Computed values

[r2SCAN+rVV10] ordered Rb0.5K1.5InBr3 [C2/m, No. 12]: E(VB) − E(VB−1) = 0.00 eV
[r²SCAN] La5Si2BO13 [Pm, No. 6]: E(VB) − E(VB−1) = 0.06 eV